transition-state theory on r2SCAN+rVV10 predicts that the reaction CH3S* + H* → MeSH at a full inhibitor layer of methanethiol (bound by MeSH + OH* → CH3S* + H2O; 3.3 per nm²) on a-HfO2 (6.7 OH/nm²) (1.19 nm² cell) (remark: this method missed its lab check on layers' densities and losses; an unconfirmed saddle; one patch of a glass that a learned potential made; with estimated vibrations) has a log10 of the net rate per site in s⁻¹, ignoring competing reactions (150 °C) of -7.4, a log10 of the net rate per site in s⁻¹, ignoring competing reactions (250 °C) of -2.7, a log10 of the net rate per site in s⁻¹, ignoring competing reactions (350 °C) of 0.4 and a log10 of the net rate per site in s⁻¹, ignoring competing reactions (450 °C) of 2.7.

transition-state theory on optB88-vdW//r2SCAN+rVV10 predicts that the reaction PCl3 → PCl2* + Cl* on bare Si0.5Ge0.5(100), with buckled dimers (p(2×2)) (1.22 nm² cell, gas at 10 Pa) (remark: r2SCAN+rVV10 missed its lab check on sticking probabilities; an upper limit; no saddle was found; one random arrangement of the alloy) has a log10 of the net rate per site in s⁻¹, ignoring competing reactions (150 °C) of 4.3, a log10 of the net rate per site in s⁻¹, ignoring competing reactions (250 °C) of 4.3, a log10 of the net rate per site in s⁻¹, ignoring competing reactions (350 °C) of 4.3 and a log10 of the net rate per site in s⁻¹, ignoring competing reactions (450 °C) of 4.2.

transition-state theory on rev-vdW-DF2//r2SCAN+rVV10 predicts that the reaction N-H* + Ru(EtCp)2 → N-Ru(EtCp)* + EtCpH (Ru(EtCp)2 = bis(ethylcyclopentadienyl)ruthenium) at a full inhibitor layer of butylamine (bound by BuNH2 → C4H11N*; 1.7 per nm²), less one molecule per cell, on amorphous Si3N4, surface groups: 4.3 NH2/nm² + 4.3 NH/nm² (1.16 nm² cell, gas at 10 Pa) (remark: not checked against measurements; an unconfirmed saddle; its edge-sharing tetrahedra may be unusually reactive; one patch of a glass that a learned potential made; the separated products may be too high; the slab has a lower form; with estimated vibrations) has a log10 of the net rate per site in s⁻¹, ignoring competing reactions (150 °C) of -20.9, a log10 of the net rate per site in s⁻¹, ignoring competing reactions (250 °C) of -17.2 and a log10 of the net rate per site in s⁻¹, ignoring competing reactions (350 °C) of -14.6.

transition-state theory on rev-vdW-DF2//r2SCAN+rVV10 predicts that the reaction Mo(NMe2)4 → C8H23MoN4* + H* (by C-H scission; Mo(NMe2)4 = tetrakis(dimethylamido)molybdenum) on pristine Ru(0001) (1.01 nm² cell, gas at 10 Pa) (remark: this method missed its lab check on sticking probabilities; crowded by its periodic images) has a log10 of the net rate per site in s⁻¹, ignoring competing reactions (150 °C) of 4.2, a log10 of the net rate per site in s⁻¹, ignoring competing reactions (250 °C) of 4.1, a log10 of the net rate per site in s⁻¹, ignoring competing reactions (350 °C) of 4.1 and a log10 of the net rate per site in s⁻¹, ignoring competing reactions (450 °C) of 4.1.

transition-state theory on r2SCAN+rVV10 gives the reaction O-[C5H13O2Si]* + Hf(NMe2)4 → O-Hf(NMe2)3* + [C5H13O2Si]NMe2 (Hf(NMe2)4 = tetrakis(dimethylamido)hafnium) at a full inhibitor layer of trimethoxy(propyl)silane (bound by Si(nPr)(OMe)3 + H* → SiC5H13O2* + CH4O; 2.8 per nm²), less one molecule per cell, on a-SiO2 (4.1 OH/nm²) (1.45 nm² cell, gas at 10 Pa) (remark: not checked against measurements; an unconfirmed saddle; one patch of a glass that a learned potential made; the slab has a lower form; with estimated vibrations) a log10 of the net rate per site in s⁻¹, ignoring competing reactions (150 °C) of -19.2, a log10 of the net rate per site in s⁻¹, ignoring competing reactions (250 °C) of -16.4 and a log10 of the net rate per site in s⁻¹, ignoring competing reactions (350 °C) of -14.4.

transition-state theory on r2SCAN+rVV10 gives the reaction HfCl4 → HfCl4* (between the inhibitors) at a full inhibitor layer of diethyl disulfide (bound by Et2S2 → 2 C2H5S*; 2.7 per nm²), less one molecule per cell, on pristine W(110) (1.48 nm² cell, gas at 10 Pa) (remark: not checked against measurements; from a constrained structure, not a true saddle; the inhibitors move aside, over an unknown barrier; the top may be a constrained point on the way into the layer; with estimated vibrations) a log10 of the net rate per site in s⁻¹, ignoring competing reactions (150 °C) of 4.1, a log10 of the net rate per site in s⁻¹, ignoring competing reactions (250 °C) of 4.0 and a log10 of the net rate per site in s⁻¹, ignoring competing reactions (350 °C) of 3.6.

transition-state theory on rev-vdW-DF2//r2SCAN+rVV10 predicts that the reaction O-H* + MoO2Cl2 → O-MoO2Cl* + HCl at a full inhibitor layer of 1-octanethiol (bound by OctSH + OH* → C8H17S* + H2O; 4.5 per nm²) on a-Al2O3 (7.2 OH/nm²) (1.11 nm² cell, gas at 10 Pa) (remark: not checked against measurements; an unconfirmed saddle; one patch of a glass that a learned potential made; the separated products may be too high; the slab has a lower form; with estimated vibrations) has a log10 of the net rate per site in s⁻¹, ignoring competing reactions (250 °C) of -15.3, a log10 of the net rate per site in s⁻¹, ignoring competing reactions (400 °C) of -11.9 and a log10 of the net rate per site in s⁻¹, ignoring competing reactions (550 °C) of -9.8.

transition-state theory on r2SCAN+rVV10 predicts that the reaction H2 → H* + H* on bare C54-TiSi2(001) (1.57 nm² cell, gas at 10 Pa) (remark: this method missed its lab check on barriers; assumes that the H is carried off; the slab has a lower form) has a log10 of the net rate per site in s⁻¹, ignoring competing reactions (150 °C) of 3.7, a log10 of the net rate per site in s⁻¹, ignoring competing reactions (250 °C) of 3.5, a log10 of the net rate per site in s⁻¹, ignoring competing reactions (350 °C) of 3.4 and a log10 of the net rate per site in s⁻¹, ignoring competing reactions (450 °C) of 3.3.